1. CTeY₃ [Cmcm, no. 63]: PET-MAD-S 1.6 (machine-learned potential) frequency of the lowest Γ-point optical mode (negative values denote imaginary frequencies) 81.29 cm^-1
2. BaMgBiF [P4/nmm], Cl substituting for F, 1 in 8: r²SCAN a-axis length 4.699 angstrom, length of lattice vector c 10.03 angstrom, doped-site bond distance d_avg, averaged over the 4 nearest neighbours 2.945 angstrom, change in average atomic volume 2.790 %
3. Au₁₄InZn [P4/mmm, no. 123], Pd_{Au} center (site 2 of 5), 1 in 28: PET-OMAD-S (machine-learned potential) substitution energy E_sub -0.25 eV
4. BaIrO₆Sb [P312, no. 149], neutral Hᵢ center, 27-atom cell: r²SCAN+D3(BJ)-ATM net magnetic moment of the simulation cell (spin only) 5 Bohr magnetons, largest single-site spin moment (m_max) 0.928 Bohr magnetons
5. MgBe2Se3 [Cc], (010) surface, 5.8 Å film: HSEsol calculated bandgap 3.26 eV
6. Fe₃Ir [R3̄m, no. 166]: GGA-PBEsol frequency of the lowest Γ-point optical mode (negative values denote imaginary frequencies) 111.7 cm^-1
7. CuInPd₂ [P4/mmm, no. 123]: HSE12s density of states within about 0.4 eV of the Fermi energy 0.211 states/eV per atom
8. Ni₂PdSc₃ [P4/mmm, no. 123]: r²SCAN+rVV10 E_f -0.63 eV atom⁻¹
9. Rb2AgNiF6 [Fm-3m]: HSE06 density of states within about 0.2 eV of the Fermi energy 0.131 states/eV per atom, spin polarization near the Fermi level 100 %, largest single-site spin moment (m_max) 1.536 Bohr magnetons
10. ScAg2Sb [P4/mmm], Ta substituting for Sc, 1 in 8: r²SCAN (remark: doubtful) substitution energy E_sub 2.79 eV
11. AuCuO₂ [I4₁22, no. 98], Ge_{Au} center, 1 in 8: HSE06 (remark: doubtful: a missing or small moment may come from starting with too little spin, or none) substitution energy E_sub -3.55 eV
12. AlRu₅Ti₄ [P4/mmm, no. 123]: GGA-PBEsol density of states within about 0.4 eV of the Fermi energy 0.314 states/eV per atom, arithmetic mean of the Voigt and Reuss shear moduli 114.0 GPa, Hill Young's modulus EH 293.4 GPa, c11 426.5 GPa, c12 132.0 GPa, c13 129.2 GPa
13. As₄Hf₂Pd₄Ti [P1, no. 1], Zr_{Hf} center (15-fold site), 1 in 6: r²SCAN substitution energy E_sub -0.33 eV
14. TiW [Pmmn], neutral Ti-on-W antisite (next to 12 Ti and 2 W), 32-atom cell: r²SCAN largest host-atom relaxation distance 0.065 angstrom
15. MnS2, P substituting for S in a sheet, 1 in 24: r²SCAN (remark: doubtful: the moment doesn't fit the electron count, so bands are partly filled on this k-mesh) net magnetic moment of the simulation cell (spin only) 35.18 Bohr magnetons, largest single-site spin moment (m_max) 3.149 Bohr magnetons
16. Ga3Al4P6As [R3m], Ge substituting for Ga (next to 4 P), 1 in 9: LDA (remark: doubtful) net magnetic moment of the simulation cell (spin only) 0.002 Bohr magnetons, largest single-site spin moment (m_max) 0.000 Bohr magnetons
17. Al₃Fe₂(001) slab [I4/mmm, no. 139], 14.2 Å film: MEAM (force field) specific surface energy 1.31 J m-2
18. Cl₂HfS₂ [C2/m, no. 12], two-dimensional crystal, 1 layer: MS2 electron affinity 4.33 eV
19. CaMg₈Y₃ [P3m1, no. 156], neutral V_{Y} center (next to 12 Mg and 4 Y), 36-atom cell: r²SCAN density of states within about 0.4 eV of the Fermi energy 0.837 states/eV per atom
20. NiRu₂Sc₃(110) slab [P4/mmm, no. 123], 4.5 Å film: vdW-DF-cx work function Φ 4.04 eV
21. Ga₂In₂Mg(100) slab [P4/mbm, no. 127], 10.8 Å film: WC work function Φ 4.00 eV
22. K2NbCl2Br4 [C2/m], (001) surface, 17.7 Å film: GGA-PBEsol density of states within about 0.2 eV of the Fermi energy 1.026 states/eV per atom
23. F₃InMn(100) slab [Ama2, no. 40], 4.1 Å film: BEEF-vdW (remark: not the ground state) largest single-site spin moment (m_max) 4.498 Bohr magnetons
24. NiAs-type IrSn [P63/mmc], (010) surface, 10.3 Å film: r²SCAN specific surface energy 1.32 J m-2
25. MgPt2Ga [Fmmm]: PET-MAD-S 1.6 (machine-learned potential) volume 15.0 Å³ per atom
26. Y6VO12 [R-3], neutral Li interstitial, 38-atom cell: LDA density of states within about 0.4 eV of the Fermi energy 0.501 states/eV per atom
27. Sr2CuP2O8 [C2/m], (001) surface, 18.8 Å film: GGA-PBEsol (remark: not the ground state) calculated bandgap 0.37 eV
28. I₆KScTl₂ [R3, no. 146]: r²SCAN a-axis length 8.522 angstrom, length of lattice vector c 21.42 angstrom
29. Co₇Ge₆Ti₄ [Im3̄m, no. 229], W_{Ge} center, 1 in 12: r²SCAN a-axis length 7.598 angstrom, doped-site bond distance d_avg, averaged over the 5 nearest neighbours 2.563 angstrom, change in average atomic volume 0.279 %
30. C₅MoTa₂Zr₂ [Cm, no. 8], Sn_{Ta} center (site 1 of 2), 1 in 6: mBEEF (remark: doubtful: it includes the strain energy of another functional's geometry) substitution energy E_sub 5.46 eV
31. BPd₂ [Pnnm, no. 58], Al_{Pd} center, 1 in 16: HSEsol density of states within about 0.4 eV of the Fermi energy 0.189 states/eV per atom
32. ordered SnS₁.₆Se₀.₄ [P3̄m1, no. 164], Br_{S} center (site 3 of 4), 1 in 24: r²SCAN+D3(BJ) (remark: doubtful) substitution energy E_sub 0.23 eV